[GW (G0W0@PBEsol)] SnGe2S6 (Fdd2): computed direct band gap = 3.740 eV
[GW (G0W0@r2SCAN)] AlSiP (P3m1), -4.5% uniaxial strain along [0001], other dimensions held: computed direct band gap = 2.413 eV
[HSE06 hybrid DFT] Mg3BN3 (P63/m): computed direct band gap = 3.807 eV
[r2SCAN meta-GGA] AgBO2 (Cc): computed direct band gap = 1.742 eV